Simulation summary

Pd3In [Pm-3m, no. 221] / HSE / mean density of states in a window of roughly ±0.2 eV centred on E_F 0.498 states/eV per atom / mean Fermi velocity ⟨v_F⟩ 5.004 10⁵ m/s
Ba2Pt3PdZn4 [P-4m2, no. 115], neutral Zn antisite on the Pt site (Zn_Pt) (4-fold site), 30-atom host supercell, chemical potentials taken from the elemental phases / SevenNet-l3i5 (machine-learned potential) / formation energy 0.75 eV